First-principles data

| Crystal | System | Functional | Remark | ¹⁷O quadrupole coupling constant (C_Q) [MHz] |
|---|---|---|---|---|
| amorphous gallium-zinc oxide (1:5 Ga:Zn) | O atom (bonded to 1 Ga and 3 Zn at 1.82 to 2.10 Å), pristine, quenched model 5 | r2SCAN with semicore states | such values missed their lab check; a learned potential made the glass | 3.66 |